Computed values

| Compound | Space group | Method | Cell volume per atom [Å³/atom] |
|---|---|---|---|
| YbSc4O6 (ytterbium scandium oxide) | No. 63 | PBEsol | 11.3 |
| BaSnN2 (barium tin nitride) | No. 129 | HSE06 | 17.7 |
| Sc3RhO6 (scandium rhodium oxide) | No. 148 | r²SCAN | 11.6 |
| Sn16Ti7TeO48 | No. 69 | HSE06 | 11.6 |
| TaZr4Hf3C4N4 | No. 194 | r²SCAN | 12.1 |
| Fe4LaCaBa2O10 | No. 47 | r2SCAN+U | 13.2 |
| TiPd2CuIn2 intermetallic | No. 164 | HSE06 | 16.6 |
| ScInB | R-3m | r²SCAN | 16.5 |
| La3AgSnS7 (lanthanum silver tin sulfide) | No. 173 | r2SCAN+rVV10 | 23.6 |
| K2Sb4O11 | Pmma | r²SCAN | 16.0 |
| Sc4Ta2N7 (scandium tantalum nitride) | No. 139 | r2SCAN+rVV10 | 11.4 |
| Be2Sc2Al4O11 (beryllium scandium aluminum oxide) | No. 15 | r²SCAN | 9.2 |